First-principles data

## InC (#225)
optB88-vdW results
D(E) averaged from about 0.2 eV below to about 0.2 eV above EF: 0.553 states/eV per atom
mean Fermi speed: 7.439 10⁵ m/s

## GaAlNAs (#160), with the lattice vectors of GaAlNSb
vdW-DF-cx results
D(E) averaged from about 0.2 eV below to about 0.2 eV above EF: 0.257 states/eV per atom

## Hf4Al2CN (P-3m1)
PBE results
D(E) averaged from about 0.2 eV below to about 0.2 eV above EF: 0.351 states/eV per atom

## HfWSi4 (#22)
SCAN results
D(E) averaged from about 0.2 eV below to about 0.2 eV above EF: 0.254 states/eV per atom

## TiTaAg2 (#123)
SCAN results
D(E) averaged from about 0.2 eV below to about 0.2 eV above EF: 0.704 states/eV per atom
mean Fermi speed: 4.998 10⁵ m/s
spin polarisation in the vicinity of the Fermi level: 14.22 %
max. atomic spin moment ms: 0.766 μB

## B2 MgAg (Pm-3m)
SCAN results
D(E) averaged from about 0.2 eV below to about 0.2 eV above EF: 0.268 states/eV per atom
mean Fermi speed: 13.50 10⁵ m/s

## PtNi5Si3 (#38)
PBE results
D(E) averaged from about 0.2 eV below to about 0.2 eV above EF: 0.272 states/eV per atom

## AgGaSn (I4mm), -1% biaxial strain in the (001) plane
LDA results
D(E) averaged from about 0.2 eV below to about 0.2 eV above EF: 0.415 states/eV per atom

## In3Sn2 (#69), +1.6% isotropic strain within the (001) plane
PBEsol results
D(E) averaged from about 0.2 eV below to about 0.2 eV above EF: 0.509 states/eV per atom
mean biaxial stress (tension positive): 0.485 GPa

## NbWMo2S5Se3, two-dimensional structure
GFN1-xTB (tight binding) results
D(E) averaged from about 0.2 eV below to about 0.2 eV above EF: 0.586 states/eV per atom

## BiSbO4 (P-4m2), at 4 GPa
TPSS results
remark: doubtful
D(E) averaged from about 0.2 eV below to about 0.2 eV above EF: 0.203 states/eV per atom

## MoSnS4, sheet
WC results
D(E) averaged from about 0.2 eV below to about 0.2 eV above EF: 0.390 states/eV per atom

## Pb2RuTaO6 (#25)
r2SCAN+rVV10 results
D(E) averaged from about 0.2 eV below to about 0.2 eV above EF: 0.212 states/eV per atom
spin polarisation in the vicinity of the Fermi level: -95.43 %
max. atomic spin moment ms: 0.767 μB

## VW3 (#65), +1% isotropic strain within the (001) plane
PBE results
D(E) averaged from about 0.2 eV below to about 0.2 eV above EF: 0.497 states/eV per atom
energy relative to the unstrained structure: 4.622 meV atom⁻¹
mean biaxial stress (tension positive): 4.504 GPa

## NbMoN2 (#164)
PBE results
D(E) averaged from about 0.2 eV below to about 0.2 eV above EF: 0.412 states/eV per atom
mean Fermi speed: 5.867 10⁵ m/s
isotropic shear modulus μ (Hill approximation): 207.0 GPa
Hill-averaged Young's modulus: 512.8 GPa
C11: 519.7 GPa
C12: 213.7 GPa

## ordered Zr0.5Ti0.5Se2 (#119)
PBEsol results
D(E) averaged from about 0.2 eV below to about 0.2 eV above EF: 0.264 states/eV per atom

## PtNi3 (Pm-3m), on the lattice of MnNi3
LDA results
D(E) averaged from about 0.2 eV below to about 0.2 eV above EF: 1.618 states/eV per atom
spin polarisation in the vicinity of the Fermi level: -41.62 %
max. atomic spin moment ms: 0.468 μB

## ordered KCd0.5Hg0.5I3 (#123), under an applied pressure of 4.5 GPa
PBE results
D(E) averaged from about 0.2 eV below to about 0.2 eV above EF: 0.138 states/eV per atom

## C15 TaV2 (Fd-3m)
PBEsol results
D(E) averaged from about 0.2 eV below to about 0.2 eV above EF: 1.295 states/eV per atom

## MoTaCSi (#160)
PBEsol results
D(E) averaged from about 0.2 eV below to about 0.2 eV above EF: 0.765 states/eV per atom
mean Fermi speed: 3.919 10⁵ m/s

## IrCoAl4 (#65), +1.5% axial strain in the [100] direction
PBEsol results
D(E) averaged from about 0.2 eV below to about 0.2 eV above EF: 0.421 states/eV per atom
energy relative to the unstrained structure: 3.269 meV atom⁻¹
uniaxial stress (tension positive): 4.663 GPa

## Zr2CoNiSi4 (#6)
PBEsol results
D(E) averaged from about 0.2 eV below to about 0.2 eV above EF: 0.348 states/eV per atom

## TaMo3 (#71)
PBE results
D(E) averaged from about 0.2 eV below to about 0.2 eV above EF: 0.465 states/eV per atom
mean Fermi speed: 7.557 10⁵ m/s

## CaCuP (#194), -0.5% isotropic strain within the (0001) plane
vdW-DF-cx results
D(E) averaged from about 0.2 eV below to about 0.2 eV above EF: 0.155 states/eV per atom

## SrAg2Al2 (#139)
PBEsol results
D(E) averaged from about 0.2 eV below to about 0.2 eV above EF: 0.510 states/eV per atom

## Cr2CN (P-6m2), -3% uniaxial strain along [0001]
SCAN results
D(E) averaged from about 0.2 eV below to about 0.2 eV above EF: 0.455 states/eV per atom

## TaWS4, two-dimensional structure
r2SCAN results
D(E) averaged from about 0.2 eV below to about 0.2 eV above EF: 0.348 states/eV per atom

## MnP-type iron(III) phosphide (#62)
PW91 results
remark: doubtful
D(E) averaged from about 0.2 eV below to about 0.2 eV above EF: 0.281 states/eV per atom

## ordered PtGe0.25Si0.75 (#6), with the lattice vectors of Ni4GeSi3
PBEsol results
D(E) averaged from about 0.2 eV below to about 0.2 eV above EF: 0.189 states/eV per atom

## PtPdAu2 (#10), +0.5% axial strain in the [001] direction
PBE results
D(E) averaged from about 0.2 eV below to about 0.2 eV above EF: 0.649 states/eV per atom
mean Fermi speed: 4.896 10⁵ m/s
energy relative to the unstrained structure: 0.222 meV atom⁻¹
uniaxial stress (tension positive): 0.681 GPa

## simple cubic elemental antimony
LDA (VWN) results
remark: doubtful
D(E) averaged from about 0.2 eV below to about 0.2 eV above EF: 0.482 states/eV per atom

## Sn2Pb3CGe4 (#44)
r2SCAN results
D(E) averaged from about 0.2 eV below to about 0.2 eV above EF: 0.153 states/eV per atom